Computed values

Task: estimate the HSE06 ΔSCF on r2SCAN+rVV10 geometries result for a surface Zr atom (bonded to 6 O, and to S of the adsorbate; 1.2 Å below the adsorbate-free surface's top heavy atom) beside reacted BuSH (split into C4H9S (on Zr) and H (on O)) on surface-hydroxylated m-ZrO$_2$($\bar{1}$11) (4.5 OH_br/nm²) (coverage 0.75 per nm²) (remark: its lab check passed, but had no case like this; its calibration, in a metal, may not carry over; other products may be lower; less sure for a transition metal in a compound).
Answer: core-level Zr 3d5/2 binding energy (from the vacuum level of the adsorbate-free surface, calibrated to one measured line) 186.05 eV

Q: What does HSE06 ΔSCF on r2SCAN+rVV10 geometries give for a Zr atom (in C4H13N2OZr; bonded to 2 N and O, and to 2 O of the surface) of the adsorbed product of the step O-Zr(NMe2)3* + H2O → O-Zr(NMe2)2(OH)* + HNMe2 (earlier: Zr(NMe2)4 binds at O-H and loses NMe2 as HNMe2) on (101) surface of α-cristobalite SiO$_2$ with a single-silanol density of 4.9 nm⁻² (coverage 0.61 per nm²) (remark: its lab check passed, but had no case like this; its calibration, in a metal, may not carry over; the product may have lower forms; less sure for a transition metal in a compound)?
A: The core-level Zr 3d5/2 binding energy (from the vacuum level of the adsorbate-free surface, calibrated to one measured line) is 187.06 eV.